r²SCAN+rVV10 predicts that Ir4NbV3 (I4/mmm, #139) has an electronic DOS in a window of about ±0.2 eV centered on the Fermi energy of 0.992 states/eV per atom.
PBEsol gives Ag2Si (Immm, #71) an electronic DOS in a window of about ±0.2 eV centered on the Fermi energy of 0.276 states/eV per atom, a mean magnitude of the group velocity on the Fermi surface of 9.179 10⁵ m/s, a Hill-averaged shear modulus GH of 21.80 GPa, a Young's modulus (Voigt–Reuss–Hill average) of 61.54 GPa, a Poisson's ratio (Voigt–Reuss–Hill average) of 0.411 and a polycrystalline longitudinal sound velocity of 4.146 km s⁻¹.
PBEsol predicts that LaTi2Si4 (I4/mmm) (on the lattice of LaTi2Ga4) has an electronic DOS in a window of about ±0.2 eV centered on the Fermi energy of 0.529 states/eV per atom.
r2SCAN predicts that SrPdCd (P-6m2) has an electronic DOS in a window of about ±0.2 eV centered on the Fermi energy of 0.432 states/eV per atom, an unscreened plasma energy averaged over polarisation directions of 5.145 eV, an intraband plasma frequency ωp (E ∥ ab) of 5.599 eV, an unscreened plasma frequency along c of 4.087 eV, a ρ0λ averaged over transport directions of 15.71 10⁻¹⁶ Ω m² and a ρ0λ within the basal plane of 13.65 10⁻¹⁶ Ω m².
PBEsol predicts that LuN3Zr2 (P-3m1, #164) has an electronic DOS in a window of about ±0.2 eV centered on the Fermi energy of 0.255 states/eV per atom, a Hill-averaged shear modulus GH of 165.2 GPa, a Young's modulus (Voigt–Reuss–Hill average) of 403.6 GPa, a C11 of 451.1 GPa, a C12 of 124.7 GPa and a C13 of 146.3 GPa.
LDA gives BaPdGe3 (I4mm) (at 2 GPa) an electronic DOS in a window of about ±0.2 eV centered on the Fermi energy of 0.358 states/eV per atom.
HSEsol gives Fe2Ti3Zn (P4/mmm, #123) (external pressure of 7.5 GPa) an electronic DOS in a window of about ±0.2 eV centered on the Fermi energy of 0.154 states/eV per atom.
PBEsol gives AgBaCaIrN (Imma, #74) ((001) in-plane biaxial strain of -1%) an electronic DOS in a window of about ±0.2 eV centered on the Fermi energy of 0.412 states/eV per atom, a total energy per atom referenced to zero strain of 2.829 meV atom⁻¹ and an average in-plane stress (σxx + σyy)/2 (tensile > 0) of -2.144 GPa.